rhombohedral KInS2 (R-3m, rhombohedral), neutral O interstitial (O(i)), 28-atom supercell, elemental reference states | DFT-LDA (remark: doubtful: it includes the strain energy of another functional's geometry) | E_form -1.60 eV